[PET-MAD-S 1.6 (machine-learned potential)] Cs3Au2I (C2/m, #12), ordered C2/m structure: cell volume per atom = 50.5 A^3/atom